DFT results

Crystal  Space group  Method  Result
tetragonal Ga2MgTe4  I-42m, #121  r2SCAN+rVV10  cell volume per atom 31.6 Å3/atom
tetragonal Zn7Ir2Ba3  I4/mmm, #139  r2SCAN  B_0 49 GPa
tetragonal Al2GaSc3  P4/mmm, #123  r2SCAN  width of the hyperbolic region 0.00 eV; avg. Im ε_inter for λ from 800 to 2500 nm 23
LaInAl  Immm  r2SCAN  elastic constant C44 44.7 GPa; elastic constant C55 50.4 GPa; elastic constant C66 44.6 GPa